Computed values

crystal, space group, theory, onset of direct absorption at 1 per μm [eV], calculated onset above band gap [eV], onset of direct absorption at 10 per μm [eV], direct absorption at 589 nm [per μm], efficiency of an ideal solar cell 0.5 μm thick by direct absorption [%]
cesium rubidium magnesium chloride (Cs2RbMgCl5), #71, r2SCAN+rVV10 shifted to the HSE06 gap, 6.08, 0.27, 6.85, 0.00, 0.0
CsBa2PuO6, P21/c, r2SCAN shifted to the HSE06 gap, 3.49, 0.26, 3.61, 0.00, 1.3
Ni4B2S6O25, #147, r2SCAN+U shifted to the HSE06 gap, 5.72, 0.18, 5.98, 0.00, 0.0
rubidium lithium iron selenide (RbLiFeSe2), #119, r2SCAN shifted to the HSE06 gap, 2.83, 0.17, 3.03, 0.00, 6.1
sodium cobalt oxide (Na4CoO3), #9, r2SCAN+U shifted to the HSE06 gap, 2.92, 0.16, 4.30, 0.00, 5.3
Sr2GeO4, #62, r2SCAN shifted to the HSE06 gap, 5.62, 0.07, 6.44, 0.00, 0.0
C3H3O3F4, C2/c, r2SCAN+rVV10 shifted to the HSE06 gap, 6.71, 0.07, 6.76, 0.00, 0.0
Cd2K2Ge2O7, #162, r2SCAN shifted to the HSE06 gap, 4.40, 0.73, 5.00, 0.00, 0.0